Simulation summary

tetragonal V4GaGe (P4/mmm), (001) in-plane biaxial strain of -1% | r²SCAN | calculated band gap 0.0 eV
monoclinic NbMnTe4 (P2/m) | rVV10 | net magnetization 0.6 μ_B/atom